Calculated properties

Ba2BiSb3O8 in Cm was studied in PBEsol+D3, where its average electron effective mass equals 1.90 m_e. Within DFT (LDA), a P-for-S substitution (PS) (site 1 of 2) in ordered CdS0.6Se0.4 in Cm (sublattice concentration 1/9) (remark: doubtful: it includes the strain energy of another functional's geometry) is found to have a ΔE_sub of 2.44 eV.